DFT-PBE gives a B atom occupying a C lattice site (site 1 of 3) in Hf₃Nb₃C₅ (hafnium niobium carbide) in #8 (20% B doping) a near-Fermi-level density of states (DOS, window half-width ≈ 0.4 eV) of 0.344 states/eV per atom.

GFN1-xTB (tight binding) predicts that a neutral vacant Si site (site 3 of 4) in GeSi₄C in #156 (24-atom simulation cell) has a near-Fermi-level density of states (DOS, window half-width ≈ 0.4 eV) of 0.371 states/eV per atom.

PBEsol+SOC gives Nb3MoCrN5 in P3m1 a near-Fermi-level density of states (DOS, window half-width ≈ 0.4 eV) of 0.420 states/eV per atom.

DFT-PBEsol gives a neutral Al vacancy in B2 IrAl in Pm-3m (32-atom cell) (remark: doubtful) a near-Fermi-level density of states (DOS, window half-width ≈ 0.4 eV) of 0.136 states/eV per atom.

DFT-PBE predicts that neutral H at an interstitial site in Hf₄CN₃ in #221 (32-atom simulation cell) has a near-Fermi-level density of states (DOS, window half-width ≈ 0.4 eV) of 0.269 states/eV per atom.

rev-vdW-DF2 gives ZrWMo₂Se₂Te₆ in #6 a near-Fermi-level density of states (DOS, window half-width ≈ 0.4 eV) of 0.440 states/eV per atom and an enthalpy of mixing ΔH_mix from the Pm end members WMoSeTe₃ and ZrMoSeTe₃ of 26.18 meV per atom.

DFT (r2SCAN) gives the Pd-Ni compound PdNi₄ in #12 a near-Fermi-level density of states (DOS, window half-width ≈ 0.4 eV) of 1.200 states/eV per atom, an electron spin polarization in an energy window around EF of -73.35 % and a maximum atom-resolved spin moment of 0.904 μB.

DFT-PBEsol gives a Bi atom occupying a Ge lattice site (next to 4 Ge) in ordered Sn₀.₅Ge₀.₅ in #156 (1 out of 12) a near-Fermi-level density of states (DOS, window half-width ≈ 0.4 eV) of 0.197 states/eV per atom.

DFT (r2SCAN) gives neutral O at an interstitial site in Zr₃MoC₄ (zirconium molybdenum carbide) in #166 (32-atom simulation cell) a near-Fermi-level density of states (DOS, window half-width ≈ 0.4 eV) of 0.224 states/eV per atom.

DFT (r2SCAN) gives a neutral vacant Y site in Y-Sc-Cu compound Y₃ScCu₄ in #229 (32-atom simulation cell) a near-Fermi-level density of states (DOS, window half-width ≈ 0.4 eV) of 0.682 states/eV per atom.

SCAN predicts that C15 HfV₂ in #227 has a near-Fermi-level density of states (DOS, window half-width ≈ 0.4 eV) of 2.056 states/eV per atom.

PBE+SOC predicts that Ni substituting for Pt in Ru2Pt in R32 (25% Ni) has a near-Fermi-level density of states (DOS, window half-width ≈ 0.4 eV) of 1.123 states/eV per atom.